Simulation summary

Compound & Space group & Theory & Result \\
\hline
tetragonal RbAgF4 (rubidium silver fluoride) & I4/mcm & r2SCAN shifted to the HSE06 gap & long-wavelength refractive index 1.59; optical permittivity ε_opt 2.54; real refractive index (589 nm) 1.63; optical anisotropy Δn in the long-wavelength limit 0.124; birefringence at a wavelength of 589 nm 0.139; V_d 26 \\
triclinic C7H11NOS & P-1 & HSE & calculated bandgap 5.21 eV \\
trigonal Hf(SeO4)2 & P-3m1 & r2SCAN+rVV10 shifted to the HSE06 gap & threshold energy for direct absorption of 1 per micrometer 6.32 eV; calculated offset of the absorption onset above the band gap 0.42 eV; threshold energy for direct absorption of 10 per micrometer 6.86 eV; direct-transition absorption coefficient α(589 nm) 0.00 per μm; theoretical maximum power conversion efficiency of a 0.5 μm thick solar cell from direct absorption 0.0 % \\
trigonal Fe3Al2Si (iron aluminum silicide) & P-3m1 & r²SCAN & iron 3d density of states at the Fermi energy per eV per iron atom 0.77; aluminum 3p density of states at the Fermi energy per eV per aluminum atom 0.081; silicon 3p density of states at the Fermi energy per eV per silicon atom 0.098 \\